Computed values

Within DFT (r2SCAN), ScZrTi₂Bi₂ (space group I4mm) (remark: without LO-TO splitting) is found to have an ω_max(Γ) of 266 cm^-1. Within DFT-LDA, AuNiIn (space group F-43m) is found to have a lowest zone-centre optic mode frequency (negative when imaginary) of 141.1 cm^-1. Within rVV10, BiPTe2IBr (space group Pm) is found to have a highest phonon frequency at q = 0 for the cell used in the calculation of 265.4 cm^-1 and an enthalpy of mixing ΔH_mix from the Pm end members BiPTe₂I₂ and BiPTe₂Br₂ of 2.070 meV atom⁻¹. ZrMnAu4 (space group C2/m) was studied in optPBE-vdW, where its density of electronic states g(E) within roughly 0.2 eV on either side of the Fermi level equals 0.434 states/eV per atom, its DOS spin polarization near E_F equals 15.84 % and its highest spin moment of any atom equals 3.990 μB.